Calculated properties

Compound, System, Functional, Remark, "EB(Mo 3d5/2) (EF = 0, calibrated to one experimental line) [eV]", ΔEB(Mo 3d5/2) relative to the substrate line [eV], Initial-state component of the Mo 3d5/2 binding energy shift with respect to the substrate line [eV], Mo 3d5/2 core-level shift from the substrate line (final-state part only) [eV]
"Mo(110), with half a layer of O in threefold hollows (2×1)", "surface Mo atom (bonded to O and 10 Mo, and to O of the adsorbate; 1.1 Å below the adsorbate-free surface's top heavy atom) beside intact adsorbed acetylacetone (enol), coverage 0.89 per nm²", r2SCAN ΔSCF on r2SCAN+rVV10 geometries, "its lab check passed, but had no case like this; at best metastable, as a reacted form is lower", 228.26, 0.36, 0.50, -0.14